Calculated properties

Crystal, Theory, Remark, Result
"SnSe, doped with 10^18.9 cm⁻³ Na, grown at 570 °C with anion share 1", HSE (33% exact exchange) defect energies in mass action, -, log10 of the hole concentration in cm⁻³ 19.42; log10 of the compensating charge concentration in cm⁻³ 15.16; dopant supersaturation -0.217 eV
GaSb grown at 700 °C and anion share 0.05 with Mg and O doping concentrations of 10^16.5 and 10^15 cm⁻³, VASP (PBEsol), -, log10 of the hole concentration in cm⁻³ 19.73; log10 of the compensating charge concentration in cm⁻³ 15.83; dopant supersaturation 0.804 eV
SnSe grown at 495 °C (anion share 0.7) with Ag at a doping level of 10^18.83 cm⁻³, VASP (PBEsol with hybrid band edges), -, log10 of the hole concentration in cm⁻³ 18.76; log10 of the compensating charge concentration in cm⁻³ 16.69; log10 of the solubility limit in cm⁻³ 18.41; dopant supersaturation 0.0935 eV
Al-doped 4H-SiC (10^20.28 cm⁻³) grown at 1900 °C with an anion share of 1, our DFT code (r²SCAN), -, log10 of the hole concentration in cm⁻³ 20.01; acceptor ionization energy 0.160 eV; log10 of the solubility limit in cm⁻³ 20.37; dopant supersaturation -0.0937 eV
GaP grown at 1000 °C (anion share 0.8) with Zn at a doping level of 10^19 cm⁻³, VASP (PBEsol), -, log10 of the hole concentration in cm⁻³ 19.00; log10 of the solubility limit in cm⁻³ 20.21; dopant supersaturation -0.614 eV
"annealed Ga-doped Ge (Ga content 10^20.47 cm⁻³, growth temperature 900 °C, hydrogen pressure during growth 10^0 bar, annealing temperature 725 °C)", "HSE (25% exact exchange in Si, 33% in Ge) defect energies in mass action", -, log10 of the hole concentration in cm⁻³ 20.47; log10 of the solubility limit in cm⁻³ 20.72
Na-doped (10^17 cm⁻³) CdTe alloyed with 20% MgTe and grown at 600 °C with an anion share of 0.9, VASP (PBEsol with hybrid band edges), -, log10 of the hole concentration in cm⁻³ 15.60; acceptor ionization energy 0.0836 eV; log10 of the solubility limit in cm⁻³ 19.53; dopant supersaturation -0.365 eV
"ZnTe, doped with 10^18.3 cm⁻³ Li, grown at 1000 °C with anion share 0.95", HSE (33% exact exchange) defect energies with mass action, -, log10 of the hole concentration in cm⁻³ 18.33; dopant supersaturation -0.714 eV
"crystal of GaAs with zinc doping of 10^19.5 per cm³, thermally annealed at 400 °C following 500 °C growth at anion share 0.6 under hydrogen at 10^−1 bar", our DFT code (r²SCAN), -, log10 of the hole concentration in cm⁻³ 19.50; dopant supersaturation -0.288 eV
GaAs grown at 800 °C (anion share 0.45) with Mg at a doping level of 10^17.55 cm⁻³, VASP (PBEsol with hybrid band edges), -, log10 of the hole concentration in cm⁻³ 17.51; acceptor ionization energy 0.0203 eV; log10 of the compensating charge concentration in cm⁻³ 13.81; dopant supersaturation -0.460 eV
GaSe grown at 600 °C (anion share 0) with Zn at a doping level of 10^17.5 cm⁻³, our DFT code (r²SCAN), -, log10 of the hole concentration in cm⁻³ 16.93; acceptor ionization energy 0.149 eV; log10 of the compensating charge concentration in cm⁻³ 15.48; dopant supersaturation -0.0710 eV
"SnS, doped with 10^16 cm⁻³ Na, grown at 320 °C with anion share 1", our DFT code (r²SCAN), -, log10 of the hole concentration in cm⁻³ 19.52; log10 of the solubility limit in cm⁻³ 20.14; dopant supersaturation -0.603 eV
as-grown diamond (C) with 10^20.1 cm⁻³ B doping (growth temperature 1700 °C), our DFT code (r²SCAN), -, log10 of the hole concentration in cm⁻³ 20.10; dopant supersaturation -0.148 eV
"solid solution of 50 mol% CuInSe2 in CuGaSe2, Li-doped at a level of 10^15 cm⁻³, after growth at 350 °C with anion share 1 and Cu share 0.8", VASP (PBEsol with hybrid band edges), -, log10 of the hole concentration in cm⁻³ 16.23; log10 of the compensating charge concentration in cm⁻³ 19.37; dopant supersaturation -0.825 eV
SnS grown at 300 °C (anion share 1) with Ag at a doping level of 10^17 cm⁻³, VASP (PBEsol with hybrid band edges), -, log10 of the hole concentration in cm⁻³ 18.30; acceptor ionization energy 0.00140 eV; dopant supersaturation -0.167 eV
10^19.71 cm⁻³ Ga-doped silicon grown at a temperature of 1200 °C, "HSE (25% exact exchange in Si, 33% in Ge) defect energies with mass action", -, log10 of the hole concentration in cm⁻³ 19.71; log10 of the compensating charge concentration in cm⁻³ 13.37; dopant supersaturation -0.196 eV
"WSe2, doped with 10^20.6 cm⁻³ Nb, grown at 1025 °C with anion share 0.75", VASP (PBEsol with hybrid band edges), -, log10 of the hole concentration in cm⁻³ 20.60; log10 of the solubility limit in cm⁻³ 20.79; dopant supersaturation -0.115 eV
SnO grown at 250 °C (anion share 1) with Na at a doping level of 10^19.7 cm⁻³, our DFT code (r²SCAN), -, log10 of the hole concentration in cm⁻³ 19.72; dopant supersaturation 0.135 eV
"CuI, doped with 10^18.3 cm⁻³ Li, grown at 225 °C with anion share 0.6", VASP (PBEsol with hybrid band edges), -, log10 of the hole concentration in cm⁻³ 18.49; log10 of the compensating charge concentration in cm⁻³ 16.97
Ga-doped 4H-SiC (10^20.6 cm⁻³) grown at 2200 °C with an anion share of 1, our DFT code (r²SCAN), -, log10 of the hole concentration in cm⁻³ 20.60; dopant supersaturation 0.531 eV
GaSb grown at 475 °C and anion share 0.9 with Zn and O doping concentrations of 10^20.4 and 10^15 cm⁻³, VASP (PBEsol with hybrid band edges), -, log10 of the hole concentration in cm⁻³ 20.40; dopant supersaturation 0.598 eV
"BP, doped with 10^18.82 cm⁻³ Be, grown at 1100 °C with anion share 0.3 and 10^−1 bar of hydrogen, annealed at 700 °C", VASP (PBEsol), -, log10 of the hole concentration in cm⁻³ 18.62; log10 of the compensating charge concentration in cm⁻³ 12.08; log10 of the solubility limit in cm⁻³ 19.78; dopant supersaturation -0.418 eV
4H polytype of SiC containing 10^17.5 Al atoms/cm³ and 10^17.2 Sn atoms/cm³ as dopants after growth at 1950 °C in a 10^−1 bar hydrogen ambient with anion share 1, our DFT code (r²SCAN), "hydrogen from H2 or its compound with the anion, whichever gives it the lower chemical potential", log10 of the hole concentration in cm⁻³ 17.09; acceptor ionization energy 0.160 eV; log10 of the compensating charge concentration in cm⁻³ 12.99; dopant supersaturation 0.0458 eV
"WS2–MoS2 alloy (10% MoS2) doped with Nb to 10^20.55 cm⁻³, grown at 1100 °C, anion share 0.85 and a hydrogen partial pressure of 10^−2 bar, with a post-growth anneal at 500 °C", VASP (PBEsol), "hydrogen from H2 or its compound with the anion, whichever gives it the lower chemical potential", log10 of the hole concentration in cm⁻³ 20.55; log10 of the solubility limit in cm⁻³ 20.95; dopant supersaturation -0.317 eV